Calculations on Sb substituting for Zr in Tl2ZrS3 (P21/m) (1 in 4) with r²SCAN+rVV10 yield a substitution energy of 5.13 eV.
Calculations on BeZn3SeTe3 (Cm) with SevenNet-l3i5 (machine-learned potential) yield a lowest zone-center optical phonon frequency (negative if imaginary) of 42.80 1/cm.
Calculations on Ba2Mg2AsPH2 (P31m) with PBEsol+D3 yield a theoretical bandgap energy of 1.68 eV.
Calculations on Au2CuSn3 (P6_322) with r²SCAN+D3(BJ) yield a heat of formation of -0.08 eV/atom.
Calculations on the (11-20) surface of RbCrSe2 (R3m) (thickness t = 5.7 Å) with SCAN+rVV10 (remark: doubtful: the cell's symmetry or starting geometry may have kept it from a lower structure) yield a magnetization M of 0.58 μB/atom.
With DFT-HSE06, we obtain for the (11-20) surface of Ga3Al2N2As3 (R3m) (thickness t = 3.7 Å) a valence band maximum below the vacuum level of 5.99 eV.
Calculations on a film with its surfaces parallel to the (110) planes of EuIn4 (roughly 9 Å in thickness, outermost In sites occupied by Mg) with DFT-HSE06 yield a theoretical bandgap energy of 0.00 eV.
With PBEsol+DMFT, we obtain for La substituting for Er in ErMn2Si2 (I4/mmm) (1 in 5) a largest local d moment surviving at long times in the paramagnet of 1.865 Bohr magnetons and a maximum equal-time d-shell moment of 2.567 Bohr magnetons.
Calculations on MoPt5 (P-62m) with MEAM (force field) yield a bulk modulus of 272 GPa.
With r²SCAN+D3(BJ), we obtain for the (11-20) surface of δ-Pd2Al3 (P-3m1) (thickness t = 6.3 Å) a surface formation energy of 1.79 J m⁻².
With DFT-r2SCAN, we obtain for the (001) surface of Ge3Te4 (C2/m) (thickness t = 12.4 Å) a surface formation energy of 0.11 J m⁻².
Calculations on the (100) surface of BaPd2InGe (P4/nmm) (thickness t = 6.7 Å) with DFT-HSE06 yield a vacuum work function of 3.37 eV.